Calculated properties

* ordered GaAs₀.₂₅P₀.₇₅ in P4̄3m, cubic: DFT (LDA) energy of mixing from GaP and GaAs in the F-43m structure 5.840 meV/atom
* CuAu-ordered GaAs₀.₅P₀.₅: MS2 energy of mixing from GaP and GaAs in the F-43m structure 7.673 meV/atom